RPBE gives Mo_Si at the coherent C54-TiSi2(001)/O-terminated SiO2(0001) (α-quartz) interface (one solute atom per 0.59 nm², matched at 1:1 surface cells, rotated by 0.1°, SiO2 strained by -2.9% and -3.4%, with a the shortest axis and c the longest) (remark: not checked against measurements; an idealized interface, with no sites tried inside the SiO2) an E_seg at the most stable segregation site, relative to a substitutional site in bulk TiSi2 (negative if bound) of -1.30 eV.

r²SCAN on r²SCAN+rVV10 geometries gives a C atom (in C13H17HfO; bonded to 3 H and C; 3.0 Å above the adsorbate-free surface's top heavy atom) of reacted Hf(MeCp)2Me(OMe) (split into C13H17HfO (on Mo and O) and CH3 (on Mo)) on 0.5 ML O(3-fold hollow)/Mo(110)-(2×1) (coverage 0.55 per nm²) (remark: other products may be lower) a C Bader charge (ground state) of 0.07 e, an atoms-in-molecules (AIM) charge on C with the core vacancy present and its charge counted of -1.12 e and a screening electrons gained by the adsorbate with the core hole (Bader count, which overstates charge transfer) of 0.39.

HSE06-D3(BJ) gives the band of the torsion of OH bonded to Si (one mode per cell) at the reacting site after the step O-H* + HfI4 → O-HfI3* + HI on SiO2(101) (α-cristobalite, 4.9 single silanols/nm²) (1.6 nm² cell) (remark: such values missed their lab check in r2SCAN+rVV10; the product may have lower forms) a harmonic vibrational frequency of 466 cm⁻¹.

transition-state theory with Eckart tunneling on CCSD(T)//ωB97X-D3(BJ) gives the homogeneous gas reaction Al(CH3)3 + O → Al(CH2)(CH3)2 + OH (abstraction by O) (remark: this method's rates of abstraction were about tenfold off measurements; in ωB97M-V at 300 °C it's limited by collisions, so only an upper bound; overstated, as the saddle lies below the reactants; the pair may be trapped as a complex) a log₁₀ of the rate coefficient in cm³ molecule⁻¹ s⁻¹ at 100 °C in the high-pressure limit of -9.2, a log₁₀ of the rate coefficient in cm³ molecule⁻¹ s⁻¹ at 200 °C in the high-pressure limit of -9.2, a log₁₀ of the rate coefficient in cm³ molecule⁻¹ s⁻¹ at 300 °C in the high-pressure limit of -9.1 and a log₁₀ of the rate coefficient in cm³ molecule⁻¹ s⁻¹ at 400 °C in the high-pressure limit of -9.1.

rev-vdW-DF2 predicts that the reaction cyclo[CCCHCHCHCH]* → cyclo[CCCCHCHCH]* + H* on Si/Ti-terminated C54-TiSi2(131) (axes a < b < c) (remark: not checked against measurements) has a reaction energy E_rxn, non-interacting separate adsorbates of 0.73 eV.

RPBE//rev-vdW-DF2 gives the reaction HCOOH* → HCO* + OH* on Ru(0001) precovered with 1.3 chd per nm² (1.59 nm² cell, chd: 1,3-cyclohexadiene) (remark: an adsorbed state may be short-lived; the search may have missed a lower arrangement of the layer) a reverse barrier height, E_b,rev, from products at infinite separation on the surface of 0.72 eV.

HSE06 hybrid DFT gives Ba on Hf's site in monoclinic HfO2 (space group P21/c) (charge -1, spin 1/2, about C1 symmetry, nucleus: Hf with 7 O at 1.98 to 2.33 Å, 2.28 Å from the atom with the most spin) (remark: this charge is never the stable one) a Voronoi spin population of the atom of -0.013 electrons, a N_s↑ − N_s↓ in the atom's PAW sphere of -0.001 electrons, a p contribution to the site's PAW-sphere spin magnetisation of -0.001 electrons and a d-orbital spin population in the atom's PAW sphere of -0.012 electrons.

r²SCAN on HSE06 geometries predicts that a substitutional Au impurity at the Zr site in monoclinic ZrO2 (space group P21/c, no. 14) (charge +2, spin 1/2, about C1 symmetry, nucleus: Zr with 7 O at 2.03 to 2.28 Å, 2.17 Å from the atom with the most spin) (remark: the isotropic part lacks core polarization; in a test radical the isotropic part was over 25% off the all-electron value) has an axial hyperfine parameter b of ⁹¹Zr (defined by A∥ = a + 2b) of -0.35 MHz.

r²SCAN+rVV10//rev-vdW-DF2 predicts that NH3 adsorbed on the (111) face of iridium already covered with 1.9 cyclopentadienyl ligands per square nanometer (1.61 nm² cell) (remark: the same calculation in rev-vdW-DF2 missed its lab check on clean surfaces; the layer has a lower arrangement that the search missed) has an adsorbate binding energy (negative = attractive) of -1.13 eV.

r2SCAN meta-GGA predicts that Ga on In's site next to a vacancy of In in bixbyite In2O3 (space group Ia-3) (on the In site with 6 O neighbours at a mean 2.19 Å and the In site with 6 O neighbours at a mean 2.19 Å, net spin 2 μB at charge +1 and 1 μB at charge 0) (remark: the same atoms are lower as another defect) has a mass-weighted lattice relaxation ΔQ between the +1 and 0 charge states of 1.27 amu^½ Å and a max. atomic displacement, +1/0 of 0.05 Å.

ωB97M-V/SMD//B3LYP-D4 with 12 explicit outer waters and a learned potential's vibrations predicts that the aqueous conversion of [Sn(C2H4NO2)(OH)(H2O)] (seesaw, singlet, ligand bound by 1 amine N and 1 carboxyl O) to [Sn(C2H4NO2)(OH)] (trigonal pyramidal, singlet, ligand bound by 1 amine N and 1 carboxyl O) (balanced by liquid water; ligand, in any protonation state: glycinate) (remark: not checked against measurements; unsure by about 10 kJ/mol) has a standard-state Gibbs free energy change (25 °C) of 12.0 kJ mol⁻¹.

r²SCAN+rVV10 predicts that a free-standing (110) film of 6 cation layers cut from rutile (P42/mnm) TiO2 (2×1 cell, bare, doped with 1 Ce for Ti per 38 Å² cell, dopants in the second cation layer) (remark: not checked against measurements) has a layer-resolved mean bond-vector change on doping, cation layer 1 from the dopant side of 0.06 Å, a layer-resolved mean bond-vector change on doping, cation layer 2 from the dopant side of 0.17 Å, a layer-resolved mean bond-vector change on doping, cation layer 3 from the dopant side of 0.03 Å, a layer-resolved mean bond-vector change on doping, cation layer 4 from the dopant side of 0.02 Å, a layer-resolved mean bond-vector change on doping, cation layer 5 from the dopant side of 0.01 Å and a layer-resolved mean bond-vector change on doping, cation layer 6 from the dopant side of 0.01 Å.

rev-vdW-DF2 gives the reaction Rh(C2H4)2(Cp)* → Rh(C2H4)(Cp)* + C2H4* on Rh(111) precovered with 5.1 O per nm² (1.57 nm² cell) (remark: this method missed its lab check on clean surfaces' barriers; only an estimate, as no saddle converged) an E_TS − E_IS, with the adsorbed reactant as initial state of 1.47 eV and a change in transition-state energy from the clean surface, with both energies relative to the gas of -0.02 eV.

HSE06 hybrid DFT predicts that a substitutional W impurity at the In site in wurtzite InN (space group P63mc, no. 186) (charge +3) (remark: from a small supercell, whose images affect the defect strongly) has an on-site IFC of W (softest axis) of 44.4 eV/Å², an on-site IFC of W (intermediate axis) of 45.5 eV/Å² and an on-site force constant of W along the stiffest direction of 45.5 eV/Å².

transition-state theory on HSE06-D3(BJ)//r²SCAN+rVV10 with a ωB97M-V cluster correction gives the reaction C3H7* → H* + C3H6(g) (β-hydride elimination; the group's β H atom goes to the Ge atom that bore the alkyl) at the two atoms of one dimer (Ge-C3H7 and Ge-H) on H/Ge(001)-(2×1), H-covered everywhere but the reaction site (2.56 nm² cell) (remark: not checked against measurements) a decadic logarithm of the kinetic constant for passing over the barrier, k in s⁻¹, at 300 °C of -16.3, a decadic logarithm of the kinetic constant for passing over the barrier, k in s⁻¹, at 400 °C of -11.8 and a decadic logarithm of the kinetic constant for passing over the barrier, k in s⁻¹, at 500 °C of -8.5.

r²SCAN+rVV10 predicts that Mg-substituted m-phase Hf0.75Zr0.25O2 (P21/c) with a Mg cation fraction of 6.25% and a compensating O-vacancy fraction of 3.12% (stress-free, one quasi-random Hf23Zr7Mg2O62 cell) has an orientationally averaged static dielectric constant, clamped cell of 17.0, an ε_min^S (static, smallest principal value) of 14.7, an intermediate principal clamped static permittivity ε^S of 17.7 and a maximum principal static dielectric constant, strain-clamped of 18.7.